Simulation summary

Calculations on Cu on Si's site in 4H-SiC (space group P63mc) (on the hexagonal site of Si, net spin 1 μB at charge -2 and 0 μB at charge -3) with DD-r2SCAN + one-dimensional multiphonon theory with HSE06 coupling (remark: such values missed their lab check badly, and real capture can be far faster) yield a direct multiphonon electron capture cross-section at 300 K, charge state -2 of 6.1e-20 cm².
With r2SCAN + one-dimensional multiphonon theory with HSE06 coupling, we obtain for Vac$_\text{O}$-La$_\text{Hf}$ in monoclinic hafnium(IV) oxide (space group P2$_1$/c) (on the O site with 3 Hf neighbours at a mean 2.08 Å, net spin 0 μB at charge +1 and 1 μB at charge 0) (remark: from an extrapolated curve; near or past the s-wave limit, so it only shows fast capture; such values missed their lab check badly, and real capture can be far faster) a direct multiphonon electron capture cross-section at 300 K, charge state +1 of 5.7e-14 cm².